DFT results

tetragonal MnCo3Al2 [P4/mmm, #123] | GGA-PBEsol | elastic constant C13: 155.8 GPa | elastic constant C33: 294.7 GPa | elastic constant C44: 151.2 GPa | largest spin moment on one atom: 2.570 μB | Poisson's ratio (Hill average): 0.261 | longitudinal speed of sound in a polycrystal: 7.119 km/s
B4CO4 [I-4] | GGA-PBEsol | elastic constant C13: 139.7 GPa | elastic constant C33: 461.2 GPa | elastic constant C44: 278.8 GPa | Poisson's ratio (Hill average): 0.166 | longitudinal speed of sound in a polycrystal: 12.94 km/s | transverse speed of sound in a polycrystal: 8.192 km/s
Sc2TiVO6 [R3] | GGA-PBEsol (remark: not the ground state) | elastic constant C13: 137.5 GPa | elastic constant C33: 264.7 GPa | elastic constant C44: 92.66 GPa | largest spin moment on one atom: 1.826 μB | Poisson's ratio (Hill average): 0.319
rhombohedral Hf2PtNiSi2 [R3m, #160] | GGA-PBEsol | elastic constant C13: 110.6 GPa | elastic constant C33: 288.7 GPa | elastic constant C44: 76.70 GPa | Poisson's ratio (Hill average): 0.300 | longitudinal speed of sound in a polycrystal: 5.018 km/s | transverse speed of sound in a polycrystal: 2.683 km/s
tetragonal YPtAg2 [I4/mmm, #139] | GGA-PBEsol | elastic constant C13: 90.19 GPa | elastic constant C33: 158.9 GPa | elastic constant C44: 53.18 GPa | Poisson's ratio (Hill average): 0.356 | longitudinal speed of sound in a polycrystal: 3.909 km/s | transverse speed of sound in a polycrystal: 1.848 km/s
trigonal LiRhS2 [P-3m1, #164] | GGA-PBEsol | elastic constant C13: 42.54 GPa | elastic constant C33: 88.12 GPa | elastic constant C44: 32.68 GPa | Poisson's ratio (Hill average): 0.272 | longitudinal speed of sound in a polycrystal: 5.287 km/s | transverse speed of sound in a polycrystal: 2.958 km/s
trigonal BeZn2SeTe2 [P3m1, #156] | GGA-PBEsol | elastic constant C13: 32.09 GPa | elastic constant C33: 115.3 GPa | elastic constant C44: 25.51 GPa | Poisson's ratio (Hill average): 0.281 | longitudinal speed of sound in a polycrystal: 4.213 km/s | transverse speed of sound in a polycrystal: 2.326 km/s
rhombohedral Rh4Ni [R-3m, #166] | GGA-PBEsol | elastic constant C13: 147.4 GPa | elastic constant C33: 522.0 GPa | elastic constant C44: 138.7 GPa | largest spin moment on one atom: 0.514 μB | Poisson's ratio (Hill average): 0.264 | longitudinal speed of sound in a polycrystal: 6.360 km/s
tetragonal Fe4Pt3Ni [P4/mmm, #123] | GGA-PBEsol | elastic constant C13: 171.5 GPa | elastic constant C33: 329.4 GPa | elastic constant C44: 131.1 GPa | largest spin moment on one atom: 2.861 μB | Poisson's ratio (Hill average): 0.293 | longitudinal speed of sound in a polycrystal: 5.144 km/s
tetragonal FeCo5Pt6 [P4/mmm, #123] | GGA-PBEsol | elastic constant C13: 183.0 GPa | elastic constant C33: 349.3 GPa | elastic constant C44: 147.1 GPa | largest spin moment on one atom: 2.871 μB | Poisson's ratio (Hill average): 0.288
tetragonal FeCo5Ni2 [I4/mmm, #139] | GGA-PBEsol | elastic constant C13: 183.5 GPa | elastic constant C33: 321.4 GPa | elastic constant C44: 154.2 GPa | largest spin moment on one atom: 2.506 μB | Poisson's ratio (Hill average): 0.299 | longitudinal speed of sound in a polycrystal: 6.379 km/s
tetragonal MnFe2Ni3 [P4/nmm, #129] | GGA-PBEsol | elastic constant C13: 140.8 GPa | elastic constant C33: 336.3 GPa | elastic constant C44: 144.8 GPa | largest spin moment on one atom: 2.518 μB | Poisson's ratio (Hill average): 0.272
Ti5Co7 [P-3m1] | GGA-PBEsol | elastic constant C13: 145.7 GPa | elastic constant C33: 344.2 GPa | elastic constant C44: 57.06 GPa | largest spin moment on one atom: 0.850 μB | Poisson's ratio (Hill average): 0.321 | longitudinal speed of sound in a polycrystal: 6.560 km/s
rhombohedral Fe6Co [R-3, #148] | GGA-PBEsol | elastic constant C13: 121.0 GPa | elastic constant C33: 375.6 GPa | elastic constant C44: 88.61 GPa | largest spin moment on one atom: 2.318 μB | Poisson's ratio (Hill average): 0.291 | longitudinal speed of sound in a polycrystal: 6.302 km/s
tetragonal Co4PtNi15 [P4/mmm, #123] | r2SCAN meta-GGA | elastic constant C13: 183.7 GPa | elastic constant C33: 304.9 GPa | elastic constant C44: 149.3 GPa | largest spin moment on one atom: 2.052 μB | Poisson's ratio (Hill average): 0.298
tetragonal ScIn2AlN4 [I-4, #82] | GGA-PBEsol | elastic constant C13: 131.1 GPa | elastic constant C33: 202.1 GPa | elastic constant C44: 84.33 GPa | Poisson's ratio (Hill average): 0.331 | longitudinal speed of sound in a polycrystal: 6.534 km/s | transverse speed of sound in a polycrystal: 3.285 km/s
tetragonal TiMn2Ga5 [I4/mmm, #139] | GGA-PBEsol | elastic constant C13: 78.45 GPa | elastic constant C33: 219.0 GPa | elastic constant C44: 83.45 GPa | largest spin moment on one atom: 2.338 μB | Poisson's ratio (Hill average): 0.247 | longitudinal speed of sound in a polycrystal: 5.568 km/s
tetragonal MgAg2SiSe4 [I-42m, #121] | optB88-vdW | elastic constant C13: 47.97 GPa | elastic constant C33: 70.68 GPa | elastic constant C44: 13.47 GPa | Poisson's ratio (Hill average): 0.398
MoNi2Cu [P4/mmm] | GGA-PBEsol | elastic constant C13: 198.8 GPa | elastic constant C33: 261.4 GPa | elastic constant C44: 145.6 GPa | Poisson's ratio (Hill average): 0.323 | longitudinal speed of sound in a polycrystal: 5.934 km/s | transverse speed of sound in a polycrystal: 3.035 km/s
tetragonal CoPtNi2Al2 [P4mm, #99] | r2SCAN meta-GGA | elastic constant C13: 168.1 GPa | elastic constant C33: 226.1 GPa | elastic constant C44: 143.5 GPa | largest spin moment on one atom: 1.682 μB | Poisson's ratio (Hill average): 0.315 | longitudinal speed of sound in a polycrystal: 5.484 km/s
trigonal Co4Pd [P-3m1, #164] | GGA-PBEsol | elastic constant C13: 133.8 GPa | elastic constant C33: 409.4 GPa | elastic constant C44: 85.78 GPa | largest spin moment on one atom: 1.780 μB | Poisson's ratio (Hill average): 0.302 | longitudinal speed of sound in a polycrystal: 6.100 km/s
hexagonal Ni3Pt [P63/mmc, #194] | r2SCAN meta-GGA | elastic constant C13: 125.7 GPa | elastic constant C33: 351.2 GPa | elastic constant C44: 57.07 GPa | largest spin moment on one atom: 0.875 μB | Poisson's ratio (Hill average): 0.330 | longitudinal speed of sound in a polycrystal: 4.874 km/s
trigonal AsSeCl [P3m1, #156] | rev-vdW-DF2 | elastic constant C13: 13.71 GPa | elastic constant C33: 33.51 GPa | elastic constant C44: 11.91 GPa | Poisson's ratio (Hill average): 0.250
trigonal RhCo3Ni2 [P3m1, #156] | GGA-PBEsol | elastic constant C13: 139.6 GPa | elastic constant C33: 438.7 GPa | elastic constant C44: 89.74 GPa | largest spin moment on one atom: 1.756 μB | Poisson's ratio (Hill average): 0.302 | longitudinal speed of sound in a polycrystal: 6.264 km/s